Simulation summary

formula	space group	method	result
orthorhombic La7VO7Se5	Cmcm	r2SCAN meta-GGA	O 2p orbital occupancy per atom 4.7; occupied O 2p band centre relative to the VBM -3.59 eV; Se 4p orbital occupancy per atom 4.7; occupied Se 4p band centre relative to the VBM -2.09 eV
orthorhombic Sc5ZrIn6	Immm	r2SCAN meta-GGA	In 5p orbital occupancy per atom 2.4; centre of gravity of the occupied In 5p states with respect to the Fermi energy -2.63 eV
orthorhombic HfPd6Ge	Cmmm	r2SCAN meta-GGA	Hf 5d orbital occupancy per atom 2.7; centre of gravity of the occupied Hf 5d states with respect to the Fermi energy -3.56 eV; Pd 4d orbital occupancy per atom 9.3; centre of gravity of the occupied Pd 4d states with respect to the Fermi energy -3.30 eV; Ge 4s orbital occupancy per atom 1.5; centre of gravity of the occupied Ge 4s states with respect to the Fermi energy -9.00 eV
monoclinic Mg4In2Ga5	P2/m	r2SCAN meta-GGA	Ga 4p orbital occupancy per atom 2.5; centre of gravity of the occupied Ga 4p states with respect to the Fermi energy -3.24 eV
rhombohedral La2AgZn16	R3m	r2SCAN meta-GGA	La 5d orbital occupancy per atom 3.3; centre of gravity of the occupied La 5d states with respect to the Fermi energy -2.03 eV; La 4f orbital occupancy per atom 0.2; centre of gravity of the occupied La 4f states with respect to the Fermi energy -1.57 eV; Ag 4d orbital occupancy per atom 9.8; centre of gravity of the occupied Ag 4d states with respect to the Fermi energy -5.27 eV
hexagonal ScCo3GeC	P6/mmm	r2SCAN meta-GGA	Sc 3d orbital occupancy per atom 1.9; centre of gravity of the occupied Sc 3d states with respect to the Fermi energy -2.61 eV; Co 3d orbital occupancy per atom 7.9; centre of gravity of the occupied Co 3d states with respect to the Fermi energy -2.31 eV; Ge 4s orbital occupancy per atom 1.4; centre of gravity of the occupied Ge 4s states with respect to the Fermi energy -10.16 eV
IrPd3Ga4	R3	r2SCAN meta-GGA	Ir 5d orbital occupancy per atom 8.1; centre of gravity of the occupied Ir 5d states with respect to the Fermi energy -2.84 eV; Pd 4d orbital occupancy per atom 9.3; centre of gravity of the occupied Pd 4d states with respect to the Fermi energy -3.49 eV; Ga 4s orbital occupancy per atom 1.1; centre of gravity of the occupied Ga 4s states with respect to the Fermi energy -7.05 eV
trigonal CoGaIO6	P-31c	r2SCAN meta-GGA	I 5p orbital occupancy per atom 1.5; occupied I 5p band centre relative to the VBM -7.57 eV; O 2p orbital occupancy per atom 4.9; occupied O 2p band centre relative to the VBM -3.91 eV
LaY2Ag2Al7	R-3m	r2SCAN meta-GGA	La 5d orbital occupancy per atom 2.3; centre of gravity of the occupied La 5d states with respect to the Fermi energy -2.24 eV; La 4f orbital occupancy per atom 0.1; centre of gravity of the occupied La 4f states with respect to the Fermi energy -1.89 eV; Y 4d orbital occupancy per atom 2.2; centre of gravity of the occupied Y 4d states with respect to the Fermi energy -1.78 eV
monoclinic C6H5F4NO3S	P21/c	r2SCAN+rVV10	N 2p orbital occupancy per atom 2.6; occupied N 2p band centre relative to the VBM -7.36 eV; S 3p orbital occupancy per atom 1.4; occupied S 3p band centre relative to the VBM -5.65 eV; F 2p orbital occupancy per atom 5.1; occupied F 2p band centre relative to the VBM -5.55 eV
triclinic C12H18N2O3S	P-1	r2SCAN+rVV10	C 2p orbital occupancy per atom 2.9; occupied C 2p band centre relative to the VBM -4.23 eV; H 1s orbital occupancy per atom 0.7; occupied H 1s band centre relative to the VBM -4.98 eV; O 2p orbital occupancy per atom 4.8; occupied O 2p band centre relative to the VBM -2.98 eV
monoclinic Ti4V2C3S3	C2/c	r2SCAN meta-GGA	S 3p orbital occupancy per atom 4.6; centre of gravity of the occupied S 3p states with respect to the Fermi energy -5.26 eV
tetragonal YPt2In7	I4/mmm	r2SCAN meta-GGA	In 5p orbital occupancy per atom 1.9; centre of gravity of the occupied In 5p states with respect to the Fermi energy -3.25 eV
orthorhombic Gd2CuSi3	Fmmm	r2SCAN meta-GGA	Gd 5d orbital occupancy per atom 2.3; centre of gravity of the occupied Gd 5d states with respect to the Fermi energy -2.58 eV; Gd 4f orbital occupancy per atom 7.0; centre of gravity of the occupied Gd 4f states with respect to the Fermi energy -5.34 eV; Cu 3d orbital occupancy per atom 9.7; centre of gravity of the occupied Cu 3d states with respect to the Fermi energy -4.00 eV
monoclinic HgZn2Cl6	C2/c	r2SCAN+rVV10	Hg 5d orbital occupancy per atom 10; occupied Hg 5d band centre relative to the VBM -5.07 eV; Zn 3d orbital occupancy per atom 10; occupied Zn 3d band centre relative to the VBM -5.04 eV; Cl 3p orbital occupancy per atom 5.6; occupied Cl 3p band centre relative to the VBM -1.62 eV
hexagonal Sc4Pt2Sn	P63/mmc	r2SCAN meta-GGA	Sc 3d orbital occupancy per atom 1.8; centre of gravity of the occupied Sc 3d states with respect to the Fermi energy -2.28 eV; Pt 5d orbital occupancy per atom 9.0; centre of gravity of the occupied Pt 5d states with respect to the Fermi energy -3.78 eV; Sn 5s orbital occupancy per atom 1.4; centre of gravity of the occupied Sn 5s states with respect to the Fermi energy -8.03 eV
tetragonal Sc2Rh4GaAl	P4/mmm	r2SCAN meta-GGA	Ga 4p orbital occupancy per atom 2.3; centre of gravity of the occupied Ga 4p states with respect to the Fermi energy -3.72 eV; Al 3p orbital occupancy per atom 2.2; centre of gravity of the occupied Al 3p states with respect to the Fermi energy -3.67 eV
monoclinic Pb2TeO5	C2/c	r2SCAN meta-GGA	Pb 6s orbital occupancy per atom 1.8; occupied Pb 6s band centre relative to the VBM -5.38 eV; Pb 6p orbital occupancy per atom 0.9; occupied Pb 6p band centre relative to the VBM -3.21 eV; Te 5s orbital occupancy per atom 0.7; occupied Te 5s band centre relative to the VBM -9.87 eV
cubic Rb2InNpO6	Fm-3m	r2SCAN meta-GGA	Np 6d orbital occupancy per atom 1.8; occupied Np 6d band centre relative to the VBM -2.90 eV; Np 5f orbital occupancy per atom 3.5; occupied Np 5f band centre relative to the VBM -2.03 eV; O 2p orbital occupancy per atom 4.7; occupied O 2p band centre relative to the VBM -1.79 eV
monoclinic Y4NiSeS2	P2/m	r2SCAN meta-GGA	Y 4d orbital occupancy per atom 2.1; centre of gravity of the occupied Y 4d states with respect to the Fermi energy -2.94 eV; Ni 3d orbital occupancy per atom 8.9; centre of gravity of the occupied Ni 3d states with respect to the Fermi energy -1.86 eV; Se 4p orbital occupancy per atom 4.6; centre of gravity of the occupied Se 4p states with respect to the Fermi energy -4.73 eV
Sr8AsP3Br4	R-3m	r2SCAN+rVV10	Br 4p orbital occupancy per atom 5.7; occupied Br 4p band centre relative to the VBM -4.47 eV
monoclinic C6H4BrClO	P21/c	r2SCAN+rVV10	C 2p orbital occupancy per atom 2.7; occupied C 2p band centre relative to the VBM -5.08 eV; H 1s orbital occupancy per atom 0.6; occupied H 1s band centre relative to the VBM -6.46 eV; O 2p orbital occupancy per atom 4.6; occupied O 2p band centre relative to the VBM -5.55 eV
orthorhombic ZnGa4Al5	Pmmm	r2SCAN meta-GGA	Al 3p orbital occupancy per atom 2.0; centre of gravity of the occupied Al 3p states with respect to the Fermi energy -4.76 eV
orthorhombic Sc6RhCu5	Cmmm	r2SCAN meta-GGA	Sc 3d orbital occupancy per atom 1.9; centre of gravity of the occupied Sc 3d states with respect to the Fermi energy -2.00 eV; Rh 4d orbital occupancy per atom 8.4; centre of gravity of the occupied Rh 4d states with respect to the Fermi energy -2.78 eV; Cu 3d orbital occupancy per atom 9.7; centre of gravity of the occupied Cu 3d states with respect to the Fermi energy -3.35 eV